crystal & case & theory & remark & result \\
\hline
wurtzite GaN & pair made of the F interstitial and Mn incorporated on the Ga sublattice (F_i–Mn_Ga), charge +1, spin 1, about Cs symmetry, nucleus: N with 1 Mn at 1.91 Å and 3 Ga at 1.94 to 2.06 Å, 1.91 Å from the atom with the most spin & PBEsol on HSE06 geometries & may be spin-contaminated & isotropic ¹⁴N hfcc -1.16 MHz; dipolar hyperfine coupling T of ¹⁴N (A∥ = A_iso + 2T) -1.89 MHz; ¹⁴N NQCC 1.53 MHz; net unpaired spin inside the atomic Voronoi polyhedron -0.038 electrons \\
w-AlN & pair made of Li incorporated on the Al sublattice and Be incorporated on the Al sublattice (LiAl–BeAl), charge -1, spin 1, about C1 symmetry, nucleus: N with 1 Be at 1.78 Å, 2 Al at 1.89 to 1.91 Å and 1 Li at 2.18 Å, with the most spin & DD-PBE0 on HSE06 geometries & - & isotropic ¹⁴N hfcc 10.0 MHz; dipolar hyperfine coupling T of ¹⁴N (A∥ = A_iso + 2T) 17.9 MHz; ¹⁴N NQCC 5.68 MHz; net unpaired spin inside the atomic Voronoi polyhedron 0.771 electrons \\
h-BN & N antisite on the B site (NB), at the measured lattice, charge +1, spin 1/2, about D3h symmetry, nucleus: N with 3 B at 1.42 to 1.46 Å, 2.89 Å from the atom with the most spin, mean of 3 alike & r2SCAN on HSE06 geometries & in a test radical the isotropic part was over 25% off the all-electron value & isotropic ¹⁴N hfcc 1.70 MHz; dipolar hyperfine coupling T of ¹⁴N (A∥ = A_iso + 2T) 1.39 MHz \\